Computed values

compound & symmetry & system & method & remark & result & measured \\
\hline
(001) Ni5Pd surface & P2/m, #10 & 12.2 Å thin film & vdW-DF-cx & - & density of states within about 0.2 eV of the Fermi energy 1.774 states/eV per atom; spin polarization around the Fermi energy -80.70 %; largest local magnetic moment (spin contribution) 0.737 μ_B & - \\
(001) KNaTe surface & Pnma, #62 & 4.7 Å thin film & DFT-PBE & - & average distance from each atom to its closest neighbor 3.141 Å; slab thickness between the outermost nuclei 3.371 Å; shortest interatomic distance 3.026 Å & - \\
CHf & - & (001) slab, approximately 12 Å thick, with V on the outermost Hf sites & DFT-PBEsol & - & average distance from each atom to its closest neighbor 2.099 Å; vertical height h between the lowest and highest atoms 8.890 Å; distance from a substituent to the closest unsubstituted atom of the slab 1.907 Å & - \\
(111) LiPd3 surface & Pm-3m, #221 & 9.0 Å thin film & PET-OMat-S (machine-learned potential) & - & specific surface energy 1.1 J/m2 & - \\
L10 NiPt & P4/mmm, #123 & neutral Pt antisite on the Ni site, supercell of 32 atoms & DFT-PBEsol & - & density of states within about 0.4 eV of the Fermi energy 1.413 states/eV per atom; spin polarization around the Fermi energy -37.79 %; largest local magnetic moment (spin contribution) 0.798 μ_B & - \\
CdHgSTe & P3m1 & - & PET-OMAD-S+D3(BJ) (machine-learned potential) & - & average volume per atom 28 Å3/atom & - \\
(110) CoCuNi surface & I4mm, #107 & 8.8 Å thin film & EAM (force field) & - & specific surface energy 1.8 J/m2 & - \\
Zr2O2STe & P21 & (100) surface, 5.8 Å film & DFT-PBE & - & ionisation energy 5.0 eV & - \\
Ta2NbN3 & Ima2 & - & DFT (LDA) & - & average volume per atom 11 Å3/atom & - \\
(11-20) Pt2Si3 surface & P63/mmc, #194 & 5.9 Å thin film & PET-OMat-S (machine-learned potential) & - & specific surface energy 1.1 J/m2 & - \\
hexagonal MoP & - & - & DFT-PBEsol & - & cell length a 3.211 Å; c-axis lattice parameter 3.173 Å; ρ 7.440 g cm⁻³; average distance from each atom to its closest neighbor 2.440 Å; shortest interatomic distance 2.440 Å & a = 3.23, c = 3.2 Å (WC type), density = 7.34 g/cm³ (hexagonal, 298 K) \\
(10-10) β-NNb2 surface & P-31m, #162 & 18.2 Å thin film & DFT-PBEsol & - & average distance from each atom to its closest neighbor 2.119 Å; slab thickness between the outermost nuclei 16.70 Å; shortest interatomic distance 1.999 Å & - \\
CrMoO9W & P2/m, #10 & - & DFT-PBE & - & enthalpy of formation -1.8 eV per atom & - \\
BaPtSi3 & I4mm, #107 & neutral native Pt interstitial, supercell of 25 atoms & DFT (r2SCAN) & - & maximum host-atom displacement 0.826 Å & - \\
NZr & P63/mmc, #194 & neutral vacancy on the N sublattice, 36-atom simulation cell, Zr-rich chemical potentials & PET-OMAD-S (machine-learned potential) & - & defect formation energy -0.6 eV & - \\
Bi2BrClO4Sr2 & Amm2, #38 & - & DFT (LDA) & - & bulk modulus K 50 GPa & - \\
As3GaIn5P3 & P31m, #157 & - & DFT-PBE & - & bulk modulus K 55 GPa & - \\
Ge3N8Si2Sn & Pm, #6 & - & vdW-DF-C09 & doubtful & hole effective mass (harmonic mean over directions) 5.774 mₑ & - \\
AlInN3Sc & Cc, #9 & - & DFT-PBEsol & doubtful: it includes the strain energy of another functional's geometry & enthalpy of formation -1.1 eV per atom & - \\
(10-10) HfS6Zr2 surface & P-3m1, #164 & 8.1 Å thin film & hybrid DFT (HSE06) & - & ionisation energy 7.1 eV & - \\
ordered Sc0.8In0.2N & I4/mmm, #139 & - & DFT-PBE & - & enthalpy of formation -1.4 eV per atom & - \\
NbS2 & R-3m & sheet, 2 layers & DFT (LDA) & - & calculated band-gap energy 0.0 eV & bulk NbS2 (phase not stated): band gap = 0 eV (a metal, no gap) \\
(110) L10 FePt surface & P4/mmm, #123 & 5.7 Å thin film & DFT (LDA) & - & magnetic moment per atom 1.7 μB per atom & - \\
(0001) Mn3Sn surface & P63/mmc, #194 & 4.2 Å thin film & DFT-PBE & - & magnetic moment per atom 2.2 μB per atom & - \\
ScCuSTe & Pmm2 & Ti substituting for Sc, 1 in 8 & DFT (LDA) & doubtful: it includes the strain energy of another functional's geometry & substitutional energy 1.6 eV & - \\
Y2Sc2AlN5 & R3m & S substituting for N (next to 6 Y), 1 in 15 & DFT (r2SCAN) & - & calculated widest band gap in the vicinity of the Fermi level 0.471 eV; calculated energy separation between the highest filled and lowest empty states 0.000 eV & - \\
CoNiSi4 & C2/m & (001) surface, 12.9 Å film & DFT-PBE & - & E_vac − EF 5.0 eV & - \\
(100) ordered Mg0.5Zn0.5Te surface & Pmn21, #31 & 6.7 Å thin film & DFT-PBE & - & ionisation energy 5.6 eV & - \\
(001) Ge surface & - & film thickness: 5.7 Å, termination: H & DFT-PBE & - & EA 3.3 eV & - \\
Mo3S4Se4W & P3m1, #156 & neutral vacancy on the S sublattice (site 1 of 4), 36-atom supercell, referenced to the pure elements & DFT-PBEsol & doubtful: it includes the strain energy of another functional's geometry & defect formation energy 3.6 eV & - \\
(110) Li2O3Si surface & Cmc21, #36 & 9.2 Å thin film & rigid-ion Morse (force field) & - & specific surface energy 1.8 J/m2 & - \\
TiTaSi2 & P-6m2 & - & DFT-PBEsol & - & density of states within about 0.2 eV of the Fermi energy 0.420 states/eV per atom; Fermi-surface average of vF 6.578 10⁵ m/s; VRH shear modulus G 66.44 GPa; VRH-averaged elastic modulus E 176.4 GPa; elastic stiffness coefficient c11 205.5 GPa; elastic stiffness coefficient c12 145.9 GPa & - \\